Within vdW-DF-C09, a (110)-oriented slab of AlIr2Zn (about 13 Å thick, with Cu for the outermost Ir) (remark: doubtful) is found to have a density of states N(E) averaged over approximately E_F ± 0.2 eV of 0.306 states/eV per atom. Within r²SCAN, tetragonal BCCr4 (I422) is found to have a density of states N(E) averaged over approximately E_F ± 0.4 eV of 0.780 states/eV per atom and a ΔH_mix relative to Cr2B (I4/mcm) and Cr2C (I4/mcm) of -0.608 meV atom⁻¹.